Simulation summary

Formula & Symmetry & Case & Method & Remark & Relative energy ΔE with respect to the preferred site at the step [eV] \\
\hline
Rh & Fm-3m & adsorbed atomic F on the (111) surface, unreconstructed, with the B step (close-packed, with a triangular microfacet), on the vicinal (332) surface with terraces 12.3 Å wide, one F per 8.0 Å of step, with F at the step, bonded to 1 Rh of the step's edge & GGA-PBEsol & not checked against measurements; on a coarse k-mesh; may be a saddle & 0.17 \\